Computed values

CaLi$_{2}$F$_{4}$ in Cmcm / DFT-r2SCAN / bulk modulus B: 68 GPa
PdCs$_{7}$P$_{2}$ in Cmcm / DFT-r2SCAN / crystallographic density D$_{x}$: 2.41 g/cm3 / E$_{coh}$ per atom: 1.85 eV/atom
Mg2HgP2 in R-3m / r2SCANh / cell volume per atom: 26 Å3/atom
Li3RhGe in R3m / DFT-PBEsol / heat of formation: -0.4 eV/atom